Computed values

Q: What does DFT (r2SCAN) give for the (010) surface of MnCo6Al5 [Cmmm]?
A: The meta-GGA (r2SCAN) adsorption energy for *C is 2.181 eV, the CH3 adsorption energy (r2SCAN) is 0.45 eV and the r2SCAN adsorption energy of C relative to that of CH3 is 1.73 eV.

Task: estimate the r²SCAN+rVV10 result for Na4HgSe3(010) [Cc].
Answer: surface formation energy 0.39 J/m²

Task: estimate the DFT (r2SCAN) result for FePS [P21/c].
Answer: K_0 170 GPa

Task: estimate the DFT (r2SCAN) result for NaMg30AlO32 [P4/mmm].
Answer: optical dielectric constant calculated with r2SCAN 2.99